Computed values

Within r²SCAN, CuBiO<sub>3</sub>(001) (space group Pnma) (terminated by Bi (out of Bi<sub>2</sub>Cu<sub>2</sub>) over 2 O, O, BiCu<sub>2</sub> (out of Bi<sub>2</sub>Cu<sub>2</sub>) and O) is found to have a specific surface energy of 0.9 J/m².

Within r²SCAN, Sc<sub>2</sub>SbSe(001) (space group Pmmn) (terminated by Se over 2 Sc) is found to have a specific surface energy of 0.8 J/m².

Substitutional N on the O site (N<sub>O</sub>) in CaBa<sub>2</sub>TeO<sub>6</sub> (space group Fm-3m) was studied in r²SCAN with HSE06 band edges, where its ZPL position for electron capture by a center of charge 0 equals 2.87 eV, its relaxation energy for electron capture in charge state 0 equals 1.17 eV, its average phonon energy for electron capture in charge state 0 equals 52 meV, its HR factor S, lower limit (e⁻ capture, charge state 0) equals 22.3, its classical CC-diagram barrier to nonradiative electron trapping by a defect of charge 0 equals 0.62 eV and its PL band maximum ħω_max for radiative capture of a CBM electron in charge state 0 equals 1.70 eV.

Within r²SCAN with HSE06 band edges, substitutional C on the O site (C<sub>O</sub>) in GaCdON (space group Pca2<sub>1</sub>) (remark: further charges may be stable) is found to have a (+4/+2) transition level above the valence band of 0.41 eV, a (+4/+2) transition level below the conduction band of 1.24 eV, a (+2/-1) transition level above the valence band of 1.53 eV and a (+2/-1) transition level below the conduction band of 0.12 eV.

Antisite Ta on the Ga sublattice (Ta<sub>Ga</sub>) in wolframite-type TaGaO<sub>4</sub> was studied in DD-RSH-CAM, where its emission FWHM at 300 K for hole capture in charge state +1 equals 0.71 eV.

Within HSE, an As–In defect pair (As<sub>N</sub>–In<sub>Ga</sub>) in hexagonal GaN is found to have an E<sub>b</sub> for As<sub>N</sub><sup>+1</sup> + In<sub>Ga</sub><sup>0</sup> -> (As<sub>N</sub>-In<sub>Ga</sub>)<sup>+1</sup> (energy released on pairing) of -0.15 eV and an E<sub>b</sub> for As<sub>N</sub><sup>0</sup> + In<sub>Ga</sub><sup>0</sup> -> (As<sub>N</sub>-In<sub>Ga</sub>)<sup>0</sup> (energy released on pairing) of -0.24 eV.

Within r²SCAN with HSE06 band edges, Zr on Lu's site in Lu3B5O12 (space group Pmna) (site 4e at 0.13 0 0) is found to have a (+1/0) donor level above the valence band of 4.90 eV, a (+1/0) donor level below the conduction band of 2.27 eV, a (0/-1) acceptor level above the valence band of 7.07 eV and a (0/-1) acceptor level below the conduction band of 0.10 eV.

Within r²SCAN with HSE06 band edges, Mg on Na's site in Na4MgTeO6 (space group C2) (site 2b at 0 0.16 0.5, in the growth that favours it most) (remark: further charges may be stable) is found to have a formation energy (E<sub>F</sub> = E<sub>g</sub>/2) of -0.47 eV.

Within r²SCAN, GaZnLa(10-10) (space group P6<sub>3</sub>/mmc) (terminated by half a layer of La over ZnGa) is found to have a vacuum work function of 2.0 eV.

Within HSE, a vacancy on the Sb sublattice (V<sub>Sb</sub>) in cubic GaSb (remark: v_Sb(-1) can rearrange into a lower defect; v_Sb(-2) can rearrange into a lower defect; v_Sb can rearrange into a lower defect; at or just beyond a band edge in HSE06) is found to have a (-1/-2) double acceptor level above the valence band of 0.83 eV and a (-1/-2) double acceptor level below the conduction band of -0.07 eV.

Within HSE, MnI<sub>2</sub> (space group P-3m1) is found to have a calculated electronic band gap of a single layer of 3.28 eV.

ZnBa<sub>2</sub>N<sub>2</sub> (space group I4/mmm) was studied in r²SCAN, where its calculated VBM–CBM gap equals 0.7 eV.

Within r²SCAN, copper dissolved at low concentration in RuCo (space group Pmma) (remark: it replaces Co) is found to have a solution enthalpy at the solid solubility limit of 0.36 eV and a volume change of the host lattice of 1.4 Å³ per solute atom.

The (111) surface of LaRh3B (space group Pm-3m) (ending in LaRh3 over B and, on the other side, ending in B over LaRh3) was studied in r²SCAN, where its average surface formation energy equals 1.84 J/m² and its average of the principal surface stresses (mean of both faces, tension positive) equals 2.4 N/m.

A random substitutional alloy of B<sub>0.938</sub>Mo<sub>0.062</sub>P (space group F-43m) was studied in r²SCAN, where its formation enthalpy equals -0.4 eV atom⁻¹.

Within HSE, a Si–Zr defect pair (Si<sub>Al</sub>–Zr<sub>Al</sub>) in sapphire (Al<sub>2</sub>O<sub>3</sub>) (remark: some electrons of Si_Al–Zr_Al(-4) may be the host's own; some electrons of Si_Al(-3) may be the host's own) is found to have an E<sub>b</sub> for Si<sub>Al</sub><sup>-3</sup> + Zr<sub>Al</sub><sup>-1</sup> -> (Si<sub>Al</sub>-Zr<sub>Al</sub>)<sup>-4</sup> (energy released on pairing) of 1.92 eV.

Within HSE, Al on Be's site in α-BeCl2 (space group Ibam) is found to have a (+1/0) donor level above the valence band of 4.83 eV, a (+1/0) donor level below the conduction band of 3.02 eV, a (0/-1) acceptor level above the valence band of 5.46 eV, a (0/-1) acceptor level below the conduction band of 2.39 eV, a (-1/-2) double acceptor level above the valence band of 7.04 eV and a (-1/-2) double acceptor level below the conduction band of 0.81 eV.

Within r²SCAN, V<sub>Zr</sub>-mediated Mg<sub>Zr</sub> diffusion in ZrO<sub>2</sub> (monoclinic, net charge -6) (remark: The guest and the vacancy have formal charges of one sign, so they may repel, and be kept together only by the definition; this method missed its lab check) is found to have a migration energy E<sub>m</sub> parallel to [0 0 1] of 1.89 eV.

Within r²SCAN with HSE06 band edges, substitutional Ge on the Sb site (Ge<sub>Sb</sub>) in AlPd<sub>2</sub>Ti<sub>2</sub>Sb (space group I-42d) (growth conditions most conducive to defect formation) is found to have a defect formation energy at the valence band maximum (q = 0) of 1.38 eV and a defect formation energy at the valence band maximum (q = -1) of 1.47 eV.

AgP<sub>2</sub>(10-1) (space group P2<sub>1</sub>/c) (terminated by P over P and Ag, from the bulk band edges) was studied in r²SCAN, where its valence band maximum below the vacuum level equals 5.3 eV.

Mg on Hf's site next to Ti on Hf's site in HfO2 (space group Pca21) was studied in HSE, where its E<sub>b</sub> for Mg<sub>Hf</sub><sup>-2</sup> + Ti<sub>Hf</sub><sup>0</sup> -> (Mg<sub>Hf</sub>-Ti<sub>Hf</sub>)<sup>-2</sup> (energy released on pairing) equals 0.25 eV and its E<sub>b</sub> for Mg<sub>Hf</sub><sup>-2</sup> + Ti<sub>Hf</sub><sup>-1</sup> -> (Mg<sub>Hf</sub>-Ti<sub>Hf</sub>)<sup>-3</sup> (energy released on pairing) equals -0.23 eV.

Within r²SCAN with HSE06 band edges, a vacancy on the F sublattice (V<sub>F</sub>) in Y<sub>3</sub>KF<sub>10</sub> (space group Fm-3m) (48h position, fractional coordinates 0, 0.17, 0.17) (remark: further charges may be stable) is found to have a zero-phonon line energy E<sub>ZPL</sub> for capture of a hole by the defect with charge 0 of 7.33 eV, a lattice relaxation energy for hole capture by the 0 charge state of 1.87 eV, an average phonon energy for hole capture in charge state 0 of 38 meV, a HR factor S, lower limit (h⁺ capture, charge state 0) of 48.7, a classical hole capture barrier from the configuration coordinate diagram (initial charge 0) of 4.00 eV and an emission peak energy for radiative hole capture in charge state 0 of 5.47 eV.

Sb<sub>2</sub>S<sub>3</sub>(001) (space group P-1) (terminated by S over S and Sb) was studied in r²SCAN+rVV10, where its specific surface energy equals 0.2 J/m².

Within r²SCAN with HSE06 band edges, substitutional K on the Ba site (K<sub>Ba</sub>) in Ba<sub>8</sub>Al<sub>10</sub>O<sub>41</sub>B<sub>12</sub> (space group P-1) (Wyckoff 2i, x = 0.28, y = 0.45, z = 0.86, growth conditions giving the defect its lowest formation energy) (remark: further charges may be stable) is found to have a defect formation energy at the valence band maximum (q = 0) of 1.10 eV and a defect formation energy at the valence band maximum (q = -1) of 2.96 eV.